The reaction Si-Si + CH3OH → Si-OCH3 + H-Si of one molecule with one Si-Si bond in hydrogenated amorphous silicon-carbon alloy (a-SiC:H) with 42 at.% H (model composition Si40C44H60) (attack on Si bonded to 3 C and 1 Si at one representative 2.47 Å bond, displacing Si bonded to 3 C and 1 Si at 101°, 110° and 119° to the breaking bond) was studied in r2SCAN+rVV10 (remark: this method missed its lab check on reaction energies; the glass is a bond-switching model), where its reaction energy (from the free gas and the empty glass, negative if favourable) equals 0.42 eV.
Within r2SCAN+rVV10//rev-vdW-DF2, SiH2 adsorbed on the Ru/Si-terminated (110) facet of RuSi with CsCl-type structure at an Si precoverage of 14.4 per nm² (supercell area of 0.97 nm²) (remark: the same calculation in rev-vdW-DF2 missed its lab check on clean surfaces; the surface itself rearranges) is found to have a formation energy (against SiH4(g) and H2(g)) of -0.32 eV and a change in adsorption energy from the clean surface (positive if weaker) of 0.50 eV.
the aqueous conversion of [Co(C3H4N2)3(H2O)3]²⁺ (octahedral, quartet, ligand bound by 3 ring N, protonated at ring N ×3) to [Co(C3H4N2)3(H2O)3]²⁺ (octahedral, doublet, ligand bound by 3 ring N, protonated at ring N ×3) (ligand, in any protonation state: imidazole) was studied in ωB97M-V/SMD//B3LYP-D4 with no outer waters (remark: not checked against measurements), where its standard Gibbs energy change at 25 °C equals 34.3 kJ/mol.
the reaction Co(iPr-amd)2* → Co(CH3CH(CH3)NC(CH3)NC(CH3)CH3)(iPr-amd)* + H* on Co/Si-terminated CoSi(100) precovered with 14.1 Si per nm² (1.56 nm² cell, iPr-amd: N,N'-diisopropylacetamidinate) was studied in RPBE//rev-vdW-DF2 (remark: the surface itself rearranges; DFT didn't follow the whole path; may be bound too weakly, as this method favours another spin; it binds differently on the clean surface), where its energy of the transition state less that on the clean surface, both relative to the gas equals 2.04 eV.
Mo/Si-terminated tetragonal MoSi2(110) with one Mo atom at 2.3 Å depth replaced by Mg was studied in RPBE on rescaled rev-vdW-DF2 geometries (remark: the same calculation in rev-vdW-DF2 missed its lab check on pure metals), where its substitution energy (Mg taken from solid Mg, Mo returned to solid Mo) equals 2.88 eV and its segregation energy (from the like site 4.6 Å deep, negative if this site is favored) equals -0.30 eV.
A Zn atom (with a share of the trapped electrons; neighbours O at 1.85 and 2.10 Å; nearest metal Zn at 2.42 Å; 3.02 Å from the defect) at interstitial H (charge -1; as a hydroxyl; nearest metals Zn at 2.4 Å, Zn at 2.4 Å, In at 2.6 Å, Zn at 2.7 Å and In at 2.9 Å) in amorphous In-Zn oxide (In:Zn = 1:5) was studied in r2SCAN (remark: not checked against measurements; a learned potential made the glass; it may ionize in a larger cell; metals trap two of the electrons, and in HSE06 such forms are almost never as stable as charge +1; without the cell's charged background, about 0.2 eV higher per unit of positive charge; with the core hole its sign may differ), where its initial-state Zn 1s binding-energy shift (relative to its element's mean in the defect-free film) equals 1.01 eV and its initial-state Zn 1s binding-energy shift (relative to the same atom without the defect) equals 1.42 eV.
Within r2SCAN ΔSCF on r2SCAN+rVV10 geometries, a C atom (bonded to 3 H and C; one of 2 alike) of intact adsorbed acetylacetone (enol) on bare amorphous Al2O3 (coverage 0.90 per nm²) (remark: one small patch, and a learned potential made the glass; at best metastable, as a reacted form is lower) is found to have a core-level C 1s binding energy (from the vacuum level of the adsorbate-free surface, calibrated to one measured line) of 290.85 eV.
AlN:B (P63mc, [B] = 1.3×10²¹ cm⁻³, 2.78% of Al sites) (neutral dopants on a regular lattice, r2SCAN cell of the dopant-free crystal, SOC off) was studied in HSE06 on r2SCAN geometries (remark: not checked against measurements), where its number of free carriers per dopant in the host's bands equals 0.00, its calculated band gap of the undoped host equals 5.582 eV and its calculated gap between the doped cell's filled and empty bands (at the sampled k-points) equals 5.457 eV.
Within ωB97M-V//ωB97X-D3(BJ), the gas-phase proton-transfer reaction TiI4 + PH3 → Ti(PH2)I3 + HI (remark: this method missed its lab check on activation energies) is found to have an activation enthalpy at 298 K (from separated reactants, singlet path) of 145.7 kJ/mol.
A Hf atom (bonded to 4 O at 2.02 to 2.22 Å and 1 Ti at 3.09 Å; 1.8 Å from the defect's centre; 2.5 Å into the monoclinic HfO2(001) from the electrode's outer plane) at an O vacancy (0.9 Å outside the electrode's outer plane) in a stack of monoclinic HfO2(001) slab contacted on both sides by TiN(111) was studied in r2SCAN ΔSCF (remark: atoms' shifts narrowly missed their lab check; one small model of the interface; the oxide's binding energies are probably too high), where its difference of the Hf 4f binding energy from that of gaseous HfF4 (the solid's counted from the Fermi level, and the gas's from the vacuum level) equals -9.42 eV.
Within r2SCAN, Cu migration by the vacancy mechanism in Ni3Si (space group Pm-3m) (on Ni's site, paired with a vacancy of Ni, rich limits set by the pure elements or spontaneous vacancies, ignoring other compounds) (remark: this method missed its lab check; an upper bound; diffusion in real samples may be far faster) is found to have an activation energy of diffusion with equilibrium vacancies (Ni-rich) of 2.63 eV and an activation energy of diffusion with equilibrium vacancies (Si-rich) of 2.05 eV.
gaseous ZnEt2(thf) (name: diethyl(tetrahydrofuran)zinc) was studied in G0W0@ωB97X-D3(BJ)//ωB97X-D3(BJ) (remark: not checked against measurements), where its binding energy of occupied level 2 (counted from the highest, with levels of like energy grouped) equals 9.6 eV, its binding energy of occupied level 3 (counted from the highest, with levels of like energy grouped) equals 10.8 eV, its binding energy of occupied level 4 (counted from the highest, with levels of like energy grouped) equals 11.7 eV, its binding energy of occupied level 5 (counted from the highest, with levels of like energy grouped) equals 12.2 eV, its binding energy of occupied level 6 (counted from the highest, with levels of like energy grouped) equals 12.4 eV and its binding energy of occupied level 7 (counted from the highest, with levels of like energy grouped) equals 12.5 eV.
Within r2SCAN+rVV10, tetragonal P42/nmc ZrO2 with Nb substituting 6.25% of the cation sites and N substituting 3.12% of the anion sites (fully relaxed Zr30Nb2O62N2 supercell, one special quasi-random structure) is found to have a mean bond length of Nb of 1.948 Å.
A Ga atom (bonded to 4 O at 1.84 to 1.88 Å) (the lower in coupling of 2 such) in amorphous In-Ga-O with In:Ga = 1:5 (no defects, quench #8) was studied in HSE06 on r2SCAN geometries (remark: such values missed their lab check; a learned potential made the glass), where its quadrupole coupling C_Q of ⁷¹Ga equals -16.6 MHz.
Within HSE06 on r2SCAN geometries, an O atom (bonded to 3 Ga; 3.04 Å from the defect) at interstitial H (charge -1; as H on metal; nearest metals Ga at 1.5 Å, Zn at 2.4 Å, Ga at 2.5 Å, Ga at 2.9 Å and Ga at 3.3 Å) in amorphous Ga-Zn-O with Ga:Zn = 2:1 (remark: such values missed their lab check; a learned potential made the glass; usually not the lowest form at this charge; the sign means little, as η is near 1) is found to have a quadrupole coupling C_Q of ¹⁷O of -5.66 MHz.
Ge_Al substitutional defect at a 90° Shockley partial with Sb core in cubic Al1 Sb1 (space group F-43m, cubic) (Burgers vector 1/6⟨112⟩, line along ⟨110⟩, glide plane (111), core structure: glide set, with the double-period reconstruction, one defect per 17.5 Å of line) was studied in r2SCAN (remark: this method missed its lab check in Si), where its binding energy to the dislocation (positive if they attract, charge 0) equals 0.40 eV.
a lone In adatom at a square-microfaceted A step on Al(111) was studied in RPBE (remark: the same calculation in r2SCAN+rVV10 missed its lab check on barriers), where its hopping barrier on the upper terrace equals 0.021 eV, its hopping barrier along the step's foot equals 0.166 eV, its barrier for descending the step by a hop, from its upper edge equals 0.136 eV, its Ehrlich-Schwoebel barrier by a hop (descent saddle less terrace saddle) equals 0.082 eV, its barrier for descending the step by exchange, from its upper edge equals 0.261 eV and its Ehrlich-Schwoebel barrier by exchange (descent saddle less terrace saddle) equals 0.207 eV.
Within r2SCAN+rVV10, the reaction Sn* + 4 F* + C2H6(g) → Sn vacancy + SnF3(C2H5)(g) + HF(g) at a top Sn atom (originally bonded to 6 F) on SnF4 (001) (1.65 nm² supercell) (remark: this method missed its lab check on which materials etch) is found to have an overall reaction energy per atom removed of 4.87 eV.
Within LAK on r2SCAN geometries, an O atom (bonded to 2 Ga and 1 Zn; 3.35 Å from the defect) at interstitial H (charge -1; as H on metal; nearest metals Ga at 1.6 Å, Ga at 1.8 Å, Zn at 2.8 Å, Ga at 3.1 Å and In at 3.2 Å) in amorphous 1:4:1 indium-gallium-zinc oxide (remark: such values missed their lab check; a learned potential made the glass; usually not the lowest form at this charge) is found to have a quadrupole coupling C_Q of ¹⁷O of 3.34 MHz.
Within rev-vdW-DF2//r2SCAN+rVV10, the removal of one surface atom as SiF4(g) on α-quartz SiO2(10-10) with 7.6 vicinal silanols per nm², after replacing 5.3 OH per nm² by F (1.31 nm² supercell) (remark: not checked against measurements; an upper bound) is found to have a removal energy (at the easiest site found, with any ligands taken from the surface) of 4.68 eV.
the decomposition of surface-bound IrH(PF3)4 to surface-bound Ir(PF3)4 and H on Ir(111) with 5.6 coadsorbed CO per nm² (supercell area of 1.61 nm²) was studied in harmonic transition-state theory on rev-vdW-DF2 (remark: this method missed its lab check on clean surfaces' barriers; an adsorbed state may be short-lived; the barrier may be too high, as the path starts above the reactants' lowest state; may be too fast, as any rise to the separated fragments isn't counted), where its log10 of the forward rate constant in s⁻¹ (200 °C) equals 0.3, its log10 of the forward rate constant in s⁻¹ (300 °C) equals 2.4 and its log10 of the forward rate constant in s⁻¹ (400 °C) equals 3.9.
Within PBE0-D3(BJ)//ωB97X-D3(BJ), the reactant complex of the gas-phase silylation Ni(dmap)2 + SiH2Cl2 → Ni(SiHCl2)(dmap) + Hdmap (singlet; Hdmap: 1-dimethylamino-2-propanol, dmap: 1-dimethylamino-2-propoxide) (remark: not checked against measurements; spin-contaminated) is found to have an enthalpy at 298 K relative to the separated reactants of -45.9 kJ/mol.
The reaction Si-C + CH3OH → Si-OCH3 + H-C of one molecule with one Si-C bond in organosilicate glass (SiCOH) with 25% of the bridging O atoms replaced by CH2 (Si32C16O48H32 supercell) (scission of one 1.86 Å bond chosen for its low-lying transition state, with 3 O and 1 C around the attacked silicon and 2 H and 2 Si around the leaving carbon, whose other bonds lie 110°, 110° and 112° from it) was studied in r2SCAN+rVV10 (remark: the glass is a bond-switching model), where its zero-point correction to the energy of the molecule beside the bond before it reacts (relative to the free gas and the empty glass) equals 0.07 eV, its zero-point correction to the transition-state energy (relative to the free gas and the empty glass) equals -0.08 eV and its zero-point correction to the reaction energy (from the free gas and the empty glass) equals 0.08 eV.
Within PBEsol, Co substituting for Ru at the Σ5 (210)[001] symmetric tilt grain boundary in CsCl-type RuAl (one solute atom per 1.19 nm²) (remark: not checked against measurements) is found to have a segregation energy from a substitutional site in bulk RuAl (negative if bound) (most stable site) of 0.16 eV.